First-principles data

When the (110) surface of TaNbC2 [P4/mmm] (4.4 Å film) is calculated with DFT-PBEsol, the density of states within about 0.2 eV of the Fermi energy is 0.393 states/eV per atom. We ran optB88-vdW on the Ni₃Ru(100) surface [Pmmn] (8.2 Å film) and found that its density of states within about 0.2 eV of the Fermi energy is 1.739 states/eV per atom. When NiPdCoFe₃ [Amm2] is calculated with rev-vdW-DF2, the density of states within about 0.2 eV of the Fermi energy is 0.870 states/eV per atom, the spin polarisation in the vicinity of the Fermi level is -50.75 % and the maximum site-projected spin moment is 2.726 μB. When the Zr₂HfN₃(101̄0) surface [P3̄m1] (8.3 Å film) is calculated with DFT-PBEsol, the density of states within about 0.2 eV of the Fermi energy is 0.485 states/eV per atom.